Compound & Symmetry & Theory & Remark & Energy of mixing from BaMgGa4 and BaMgIn4 in the P6/mmm structure [meV/atom] \\
\hline
BaMgInGa3 & P3m1, No. 156 & HSE06 & doubtful: it includes the strain energy of another functional's geometry & 22.16 \\